[r²SCAN + SOC] VAl (space group Cmmm): magnetic anisotropy constant = 0.21 MJ/m³, magnetic anisotropy energy = 0.037 meV per magnetic atom
[DFT-r2SCAN] RbBa₂ReN₄ (space group No. 31): nearest neighbours (Re–N) = 1.81 Å, nearest neighbours (Ba–N) = 2.70 Å, nearest neighbours (Rb–N) = 2.75 Å
[DFT-r2SCAN] TiTa₂Nb₅ (space group No. 139): interband ε2 (0.5 eV) = 101, interband ε2 (0.75 eV) = 36, interband ε2 (1 eV) = 20, interband ε2 (1.25 eV) = 15, interband ε2 (1.5 eV) = 13, interband ε2 (2 eV) = 12
[DFT-r2SCAN] Ti₄GaC₂Sb (space group No. 187) (remark: metallic, and in good metals electrons carry most of the heat): bulk over shear modulus = 1.52, longitudinal sound speed = 6.82 km/s, transverse sound speed = 4.04 km/s, mean sound speed = 4.48 km/s, Debye temperature = 549 K, minimum lattice thermal conductivity = 1.4 W/(m K)